Calculated properties

We ran r2SCAN, from the optical spectrum on InSr2 (space group Pnma) and found that its plasma energy of the free electrons is 1.57 eV. We ran DFT (r2SCAN) on BeMoB (space group P63/mmc) and found that its resistivity at 300 K of a square wire 8 nm wide in r2SCAN is 16.6 μΩ cm. When Nb2LiNaO6 (space group R3) is calculated with r2SCAN+rVV10, the calculated least direct gap is 3.77 eV. When SrZnSb2 (space group P4/nmm) is calculated with DFT (r2SCAN), the magnetic moment is 0.00 μB per atom. When TaNi2Te2 (space group C2/m) is calculated with r2SCAN+rVV10, the density is 9.43 g/cm³, the energy above competing phases is 359 meV/atom, the cohesive energy is 4.67 eV/atom and the states at Fermi level is 0.59 per eV per atom. We ran r2SCAN+rVV10 on chlorine nitrate (NO3Cl) (space group P21) and found that its density is 2.04 g/cm³, its energy above competing phases is 67 meV/atom and its cohesive energy is 3.03 eV/atom. When cesium cadmium fluoride (CsCdF3) (space group P63/mmc) is calculated with DFT (r2SCAN), the volume is 21.6 Å³ per atom. We ran DFT (r2SCAN) on CsPd3HgS2 (space group R-3m) and found that its density is 6.26 g/cm³, its energy above competing phases is 53 meV/atom, its cohesive energy is 3.36 eV/atom and its states at Fermi level is 0.29 per eV per atom.